DFT results

* Ca₂LaAu₆ (P6/mmm): r2SCAN electric field gradient (EFG) V_zz at calcium nuclei 0.18 ×10²¹ V/m², EFG asymmetry parameter η at the Ca site 0.00, abs(C_Q) for Ca 0.175 MHz, max. NQR freq. (Ca) 0.037 MHz, electric field gradient (EFG) V_zz at lanthanum nuclei 2.88 ×10²¹ V/m², EFG asymmetry parameter η at the La site 0.00
* ZrZn₁₁Al (C2/m): r2SCAN electric field gradient (EFG) V_zz at zirconium nuclei -0.78 ×10²¹ V/m², EFG asymmetry parameter η at the Zr site 0.49, abs(C_Q) for Zr 3.33 MHz, max. NQR freq. (Zr) 0.958 MHz, electric field gradient (EFG) V_zz at aluminum nuclei -0.54 ×10²¹ V/m², EFG asymmetry parameter η at the Al site 0.11
* Ba₆ZnMn₂Cl₆F₁₂ (P3̄): r²SCAN+U electric field gradient (EFG) V_zz at chlorine nuclei 7.30 ×10²¹ V/m², EFG asymmetry parameter η at the Cl site 0.27, abs(C_Q) for Cl 14.4 MHz, max. NQR freq. (Cl) 7.30 MHz
* C₁₃H₁₈O₂S₅ (C2/c): r²SCAN+rVV10 electric field gradient (EFG) V_zz at oxygen nuclei -14.2 ×10²¹ V/m², EFG asymmetry parameter η at the O site 0.14, abs(C_Q) for O 8.82 MHz, max. NQR freq. (O) 2.64 MHz
* Ta₂NbRu₃ (Pmma): r2SCAN electric field gradient (EFG) V_zz at tantalum nuclei -3.05 ×10²¹ V/m², EFG asymmetry parameter η at the Ta site 0.53, abs(C_Q) for Ta 234 MHz, max. NQR freq. (Ta) 48.7 MHz, electric field gradient (EFG) V_zz at niobium nuclei 2.13 ×10²¹ V/m², EFG asymmetry parameter η at the Nb site 0.48
* Ag₄HfSe₄ (I4̄2m): r²SCAN+rVV10 electric field gradient (EFG) V_zz at hafnium nuclei 3.25 ×10²¹ V/m², EFG asymmetry parameter η at the Hf site 0.00, abs(C_Q) for Hf 265 MHz, max. NQR freq. (Hf) 56.8 MHz, electric field gradient (EFG) V_zz at selenium nuclei -3.37 ×10²¹ V/m², EFG asymmetry parameter η at the Se site 0.13
* Ti₃RuIr₂ (P4/mmm): r2SCAN electric field gradient (EFG) V_zz at ruthenium nuclei 9.01 ×10²¹ V/m², EFG asymmetry parameter η at the Ru site 0.00, abs(C_Q) for Ru 100 MHz, max. NQR freq. (Ru) 30.1 MHz
* LaZnAsN (R3m): r2SCAN electric field gradient (EFG) V_zz at lanthanum nuclei 17.7 ×10²¹ V/m², EFG asymmetry parameter η at the La site 0.00, abs(C_Q) for La 88.3 MHz, max. NQR freq. (La) 18.9 MHz, electric field gradient (EFG) V_zz at zinc nuclei -8.64 ×10²¹ V/m², EFG asymmetry parameter η at the Zn site 0.00
* Mg2Ni2Ga (C2/c): r2SCAN electric field gradient (EFG) V_zz at magnesium nuclei 1.33 ×10²¹ V/m², EFG asymmetry parameter η at the Mg site 0.77, abs(C_Q) for Mg 6.40 MHz, max. NQR freq. (Mg) 1.76 MHz, electric field gradient (EFG) V_zz at nickel nuclei -3.50 ×10²¹ V/m², EFG asymmetry parameter η at the Ni site 0.21
* Fe₄GaGe₃ (R3): r2SCAN electric field gradient (EFG) V_zz at gallium nuclei -6.22 ×10²¹ V/m², EFG asymmetry parameter η at the Ga site 0.00, abs(C_Q) for Ga 25.7 MHz, max. NQR freq. (Ga) 12.9 MHz, electric field gradient (EFG) V_zz at germanium nuclei -7.88 ×10²¹ V/m², EFG asymmetry parameter η at the Ge site 0.13
* niobium subcarbide (Nb₂C) (P3̄m1): r2SCAN electric field gradient (EFG) V_zz at niobium nuclei -2.82 ×10²¹ V/m², EFG asymmetry parameter η at the Nb site 0.00, abs(C_Q) for Nb 21.8 MHz, max. NQR freq. (Nb) 3.64 MHz, electric field gradient (EFG) V_zz at carbon nuclei -0.02 ×10²¹ V/m²
* C15H15Hf (P63/m): r²SCAN+rVV10 electric field gradient (EFG) V_zz at hafnium nuclei 0.00 ×10²¹ V/m²